First-principles data

r2SCAN+rVV10 gives ordered FeTe₀.₅Se₀.₅ in P4mm, no. 99 a formation enthalpy of -0.2 eV atom⁻¹.
DFT (r2SCAN) predicts that AgPd(SO4)2 in P-1 has a formation enthalpy of -1.0 eV atom⁻¹.
DFT (r2SCAN) predicts that clinoatacamite (Cu₂(OH)₃Cl) has a formation enthalpy of -0.9 eV atom⁻¹. In the lab, Cu4Cl2(OH)6 (atacamite, Pnma) shows a formation enthalpy of -396.2 kcal/mol.
r2SCAN+rVV10 predicts that Cs₂ZrBi₂ in Ibam, no. 72 has a formation enthalpy of -0.5 eV atom⁻¹.
DFT (r2SCAN) predicts that EuPd₂Ge in Pnma, no. 62 has a formation enthalpy of -0.8 eV atom⁻¹.
DFT (r2SCAN) gives Ni₃IrSi₂ in Pmc2₁, no. 26 a formation enthalpy of -0.6 eV atom⁻¹.
DFT (r2SCAN) predicts that Fe₆CoAl in P4/mmm, no. 123 has a formation enthalpy of -0.1 eV atom⁻¹.
r2SCAN+U predicts that Na2Ni(SeO3)2 in P-3 has a formation enthalpy of -1.3 eV atom⁻¹.
DFT (r2SCAN) gives Li₃CeSc₂Se₆ in C2/m, no. 12 a formation enthalpy of -1.8 eV atom⁻¹.
DFT (r2SCAN) gives Ag₃Sn in Fm-3m, no. 225 a formation enthalpy of 0.1 eV atom⁻¹. In the lab, Ag3Sn (ε, Pmmn) shows a formation enthalpy of -16.7 kJ/mol (298 K, nominal composition Ag0.744Sn0.256, tin solution calorimetry).
DFT (r2SCAN) gives Sr₃Ga₉Al₂ in Immm, no. 71 a formation enthalpy of -0.4 eV atom⁻¹.
DFT (r2SCAN) gives PuNi₅ in P6/mmm, no. 191 a formation enthalpy of -0.2 eV atom⁻¹.
r2SCAN+U+rVV10 predicts that ordered Rb₀.₅Li₀.₅MnBr₃ in C2/c, no. 15 has a formation enthalpy of -1.4 eV atom⁻¹.
DFT (r2SCAN) predicts that Au₇Ge in Fm-3m, no. 225 has a formation enthalpy of 0.1 eV atom⁻¹.
DFT (r2SCAN) gives SrZnGa in C2/m a formation enthalpy of -0.4 eV atom⁻¹.
r2SCAN+rVV10 gives RbAgSn2Br6 in R3 a formation enthalpy of -0.9 eV atom⁻¹.
r2SCAN+U predicts that AgNi(SO4)F in P-1 has a formation enthalpy of -1.5 eV atom⁻¹.
DFT (r2SCAN) gives Ba₂Ru₂P₂N in C2/m, no. 12 a formation enthalpy of -0.9 eV atom⁻¹.
r2SCAN+rVV10 gives Pa₂PuS₆ in C2/m, no. 12 a formation enthalpy of -1.8 eV atom⁻¹.
DFT (r2SCAN) gives FeGeOSe in Pca2₁, no. 29 a formation enthalpy of -0.7 eV atom⁻¹.
DFT (r2SCAN) predicts that Sr2MgAg3In4 in P-4m2 has a formation enthalpy of -0.3 eV atom⁻¹.
DFT (r2SCAN) gives Sc₂Ru₃Ir in P6₃/mmc, no. 194 a formation enthalpy of -0.5 eV atom⁻¹.
DFT (r2SCAN) predicts that CaLaGa₃S₇ in P2₁, no. 4 has a formation enthalpy of -1.5 eV atom⁻¹.
r2SCAN+rVV10 predicts that Ba2Mg3Bi4 in Cmce has a formation enthalpy of -0.8 eV atom⁻¹.